Simulation summary

At the r2SCAN meta-GGA level, Nb$_{2}$Eu$_{4}$Na$_{2}$K$_{2}$O$_{13}$ (space group C2/c) shows an effective mass of holes in the b direction of 19 m_e and a c-axis hole effective mass of 35 m_e.
According to r2SCAN meta-GGA, InBe$_{2}$NaF$_{8}$ (space group C2/m) has an effective mass of holes in the b direction of 3.4 m_e and an effective hole mass 6° away from the [101] direction of 19 m_e.